Simulation summary

| Crystal | Symmetry | Case | Method | Result |
|---|---|---|---|---|
| PtFe3 | R-3m | - | r2SCAN meta-GGA | bulk modulus 198 GPa |
| MnCu2PbCl6 | R-3 | - | r2SCAN+U shifted to the HSE06 gap | refractive index at long wavelengths 1.94; electronic permittivity 3.78; refractive index at 589 nm 2.00; birefringence at long wavelengths 0.094; birefringence at 589 nm 0.109; Abbe number 21 |
| AlPd6Fe3 | P2_1/m | - | r2SCAN meta-GGA | volume 14 Å³ per atom |
| AuCuPd2Sc4 | R-3m | - | r2SCAN meta-GGA | field gradient Vzz (Pd) -0.04 ×10²¹ V/m²; field gradient Vzz (Cu) 0.32 ×10²¹ V/m²; field gradient's asymmetry (Cu) 0.00; quadrupole coupling size (Cu) 1.69 MHz; highest NQR line (Cu) 0.843 MHz |
| RuCoSr3O6 | C2/c | - | r2SCAN+U | mean Bader charge (Sr) 1.59 e; mean Bader charge (Co) 1.29 e; mean Bader charge (Ru) 1.73 e; mean Bader charge (O) -1.30 e |
| TlCsTe2 | I4/mcm | - | r2SCAN+rVV10 | field gradient Vzz (Te) -47.5 ×10²¹ V/m²; field gradient's asymmetry (Te) 0.41 |
| CsLaZn2Cl8 | R-3 | - | r2SCAN+rVV10 shifted to the HSE06 gap | refractive index at 589 nm (across c) 1.74; refractive index at 589 nm (along c) 1.76 |
| SnRu5Y2B2 | P4/mbm | Mössbauer hyperfine parameters of 99Ru | r2SCAN meta-GGA | mean isomer shift against Ru metal -0.34 mm/s |